With LDA, we obtain for Ba2AuSi (R3m) a ΔH_f of -0.52 eV per atom.